Calculated properties

Pd diffusion along the coincidence interface of Cu(111) with β-Si$_3$N$_4$(0001), matched at 9:1 surface cells, rotated by 0°, Si3N4 strained by -0.3% and -0.3% by PBEsol (remark: the same calculation in r2SCAN missed its lab check; an idealized interface; may depend on the cell's width) → diffusion barrier of the Pd interstitial or interstitialcy along [$\bar{1}$01] 2.55 eV, diffusion barrier of the Pd interstitial or interstitialcy along [1$\bar{2}$1] 2.55 eV